First-principles data

## Ba2Nb5O9 (space group P4/mmm)
WC results
density of states within about 0.4 eV of the Fermi level: 0.201 states/eV per atom

## Fe3Pt5 (space group P2/m), iridium on the platinum site (site 4 of 4), site fraction 1/20
PBEsol results
density of states within about 0.4 eV of the Fermi level: 0.896 states/eV per atom
spin polarisation near the Fermi level: -3.21 %
net spin moment of the cell: 0.325 μB
largest spin moment on one atom: 3.097 μB

## BaSrPt2Ga2 (space group P-3m1)
HSE06 results
density of states within about 0.4 eV of the Fermi level: 0.539 states/eV per atom

## TiIrAl5 (space group P4/mmm)
r2SCAN-L results
density of states within about 0.4 eV of the Fermi level: 0.419 states/eV per atom

## PtGaSi (space group F-43m), neutral gallium vacancy, 48-atom simulation cell
PBEsol results
remark: doubtful
density of states within about 0.4 eV of the Fermi level: 0.406 states/eV per atom

## MoSi2-type Au2Al (space group I4/mmm), germanium on the aluminum site, site fraction 1/16
MS-B86bl results
density of states within about 0.4 eV of the Fermi level: 0.242 states/eV per atom

## Ba2MoCrO6 (space group Fm-3m)
WC results
density of states within about 0.4 eV of the Fermi level: 0.258 states/eV per atom
spin polarisation near the Fermi level: -73.94 %
largest spin moment on one atom: 2.363 μB

## Ti6ZnBi (space group P-6m2)
N12 results
remark: doubtful: the average over energy may be far from the value at the Fermi level itself, and can even change the other way
density of states within about 0.4 eV of the Fermi level: 1.314 states/eV per atom

## Ta5S8 (space group C2/m)
SCAN+rVV10 results
density of states within about 0.4 eV of the Fermi level: 0.486 states/eV per atom

## HfTaNbN3 (space group P3m1), neutral tantalum vacancy (site 2 of 2), 48-atom simulation cell
r2SCAN results
density of states within about 0.4 eV of the Fermi level: 0.273 states/eV per atom

## SiSn (space group Fmmm), neutral tin vacancy, 32-atom simulation cell
HSE06 results
density of states within about 0.4 eV of the Fermi level: 0.165 states/eV per atom

## La2AuCu2 (space group P4/mbm)
r2SCAN results
density of states within about 0.4 eV of the Fermi level: 0.722 states/eV per atom